First-principles data

compound, space group, functional, result
Rb4RuO4, "C2/m, monoclinic", r2SCAN meta-GGA, density 4.395 g/cm³; mean distance to the nearest neighbour 2.300 Å; lattice constant a 9.677 Å; lattice constant b 6.490 Å; lattice constant c 6.358 Å; β of the conventional cell 106.4 °
ScFe3B2, "P6/mmm, hexagonal", DFT (PBEsol), density 6.317 g/cm³; mean distance to the nearest neighbour 2.179 Å; lattice constant a 4.883 Å; lattice constant c 2.980 Å; mean distance from the Fe site to its 4 nearest neighbours 2.051 Å
YAu2Cu3O6, "C2/m, monoclinic", r2SCAN meta-GGA, density 7.115 g/cm³; mean distance to the nearest neighbour 1.879 Å; lattice constant a 6.440 Å; lattice constant b 9.558 Å; lattice constant c 6.079 Å; β of the conventional cell 106.3 °
ordered Cs0.25K0.25Na0.5MgAs, "I4mm, tetragonal", HSE06 hybrid DFT, density 3.099 g/cm³; mean distance to the nearest neighbour 2.919 Å; lattice constant a 6.308 Å; lattice constant c 16.56 Å; mean distance from the As site to its 4 nearest neighbours 2.701 Å
Mg6Si2NF, Fm-3m, r2SCAN meta-GGA, density 2.520 g/cm³; mean distance to the nearest neighbour 2.264 Å; lattice constant a 8.524 Å; mean distance from the Mg site to its 2 nearest neighbours 2.131 Å
TmCuGe, "P63mc, hexagonal", DFT (PBEsol), density 9.241 g/cm³; mean distance to the nearest neighbour 2.599 Å; lattice constant a 4.185 Å; lattice constant c 7.228 Å; mean distance from the Cu site to its 3 nearest neighbours 2.426 Å
Ag8Pb, "I4/mmm, tetragonal", r2SCAN meta-GGA, density 10.68 g/cm³; mean distance to the nearest neighbour 2.875 Å; lattice constant a 8.917 Å; lattice constant c 4.185 Å; mean distance from the Pb site to its 12 nearest neighbours 3.026 Å
PtTaF6, C2/m, r2SCAN+rVV10, density 7.078 g/cm³; mean distance to the nearest neighbour 1.949 Å; lattice constant b 6.051 Å; lattice constant c 4.928 Å; β of the conventional cell 107.6 °; mean distance from the Pt site to its 4 nearest neighbours 2.173 Å